crystal & symmetry & theory & remark & result \\
\hline
Ga3ZnMg2 & Fmmm & r2SCAN & - & reflectance (450 nm) 84 %; reflectance (550 nm) 82 %; reflectance (633 nm) 81 %; reflectance (650 nm) 80 % \\
SnGaTi4 & C2/m & r2SCAN & metallic, and in good metals electrons carry most of the heat & electronic thermal conductivity by Wiedemann Franz at 300 K 23 W/(m K); bulk over shear modulus 1.75; longitudinal sound speed 5.99 km/s; transverse sound speed 3.41 km/s; mean sound speed 3.79 km/s; Debye temperature 437 K; minimum lattice thermal conductivity 1.1 W/(m K) \\
Zn3Pd2Ca2 & C2/m & r2SCAN & - & absorption of a small sphere in water (400 to 700 nm) 32 μm²/μm³; absorption of a small sphere in water (700 to 1350 nm) 4.3 μm²/μm³ \\
Pd3Zr3Mg2 & P6_3/mcm & r2SCAN & - & bulk modulus 114 GPa \\
Fe4HfMg & F-43m & r2SCAN & - & reflectance (450 nm) 46 %; reflectance (550 nm) 56 %; reflectance (633 nm) 56 %; reflectance (650 nm) 56 % \\
Rb2Sb4S7 & P2_1/c & r²SCAN+rVV10 & - & electron density of states mass 0.45 m_e; effective density of conduction states at 300 K 7.6e+18 per cm³; distance to the next conduction band 0.62 eV; hole mass 1.3 m_e; hole density of states mass 2.1 m_e; effective density of valence states at 300 K 7.6e+19 per cm³ \\
TaRb2Br5Cl & I4mm & r²SCAN+rVV10 & - & electron density of states mass 2.4 m_e; effective density of conduction states at 300 K 9.5e+19 per cm³; distance to the next conduction band of its spin 0.05 eV; hole mass 19 m_e; hole density of states mass 10 m_e; effective density of valence states at 300 K 7.9e+20 per cm³ \\
GaZn3Ba2 & Fmmm & r2SCAN & - & wavelength (dip in reflectance) 460 nm; reflectance (dip in reflectance) 32 % \\
Ca2SiO3Cl2 & I4/m & r2SCAN & - & energy above hull 0.0 meV/atom; cohesive energy 5.57 eV/atom; density 2.82 g/cm³ \\
ordered CdTe0.75S0.25 & Pmn2_1 & r²SCAN+rVV10 & - & nearest neighbours (Cd–S) 2.54 Å; nearest neighbours (Cd–Te) 2.81 Å \\
SnGa11Ag & C2/m & r2SCAN & - & permittivity at 633 nm (ε1) -47; permittivity at 633 nm (ε2) 25 \\
Ag2Ca3F8 & P2/m & r2SCAN & - & mean Bader basin volume (Ag) 21.9 Å³; mean Bader basin volume (Ca) 11.9 Å³; mean Bader basin volume (F) 15.7 Å³ \\
ZnSm2BaO5 & Pnma & r2SCAN & - & hole mass (along b) 0.62 m_e; hole mass (along a) 0.83 m_e; hole mass (along c) 11 m_e \\
CrCaBaF7 & P2_1/c & r²SCAN+U & - & net moment 0.30 μB per atom \\
CsHPO3F & P-1 & HSE06 & - & computed least direct gap 7.16 eV; computed band gap with spin-orbit coupling 7.16 eV \\
C14 Laves phase Re2Tm & - & r2SCAN & - & states at Fermi level with spin-orbit coupling 0.68 per eV per atom \\
VHgSbI6 & P312 & r2SCAN & - & mean spins with what they induce (V) 2.55 μB \\
Rb2Na2SiO4 & Pbca & r2SCAN & - & electrons per atom (filled shells, Rb 4p) 5.9; band centre from the valence band top (filled shells, Rb 4p) -9.65 eV; electrons per atom (filled shells, Si 3p) 0.9; band centre from the valence band top (filled shells, Si 3p) -3.01 eV; electrons per atom (filled shells, O 2p) 5.3; band centre from the valence band top (filled shells, O 2p) -1.48 eV \\
CuLi2RbSe2 & I4/mmm & r²SCAN+rVV10 & - & field gradient Vzz (Rb) 1.00 ×10²¹ V/m²; field gradient's asymmetry (Rb) 0.00; quadrupole coupling size (Rb) 3.24 MHz; highest NQR line (Rb) 1.62 MHz; field gradient Vzz (Li) 0.046 ×10²¹ V/m²; field gradient's asymmetry (Li) 0.00 \\
TlK4Cl5 & I4/m & r²SCAN+rVV10 & - & bulk over shear modulus 2.18; longitudinal sound speed 3.47 km/s; transverse sound speed 1.85 km/s; mean sound speed 2.07 km/s; Debye temperature 197 K; minimum lattice thermal conductivity 0.41 W/(m K) \\
ScPt6Ga & P4/mmm & r2SCAN & - & colour CIELAB (L*) 80; colour CIELAB (a*) 2; colour CIELAB (b*) -5; colour CIELAB (C*) 5 \\
ZrP2 & Pnma & r2SCAN & - & states at the Fermi level 0.13 per eV per atom \\
HoTe3 & Cmcm & r²SCAN+rVV10 & - & elastic constant (C44) 14.7 GPa; elastic constant (C55) 54.4 GPa; elastic constant (C66) 15.7 GPa \\
Au3La2Sb & Pmm2 & r2SCAN & - & energy of formation -0.96 eV per atom \\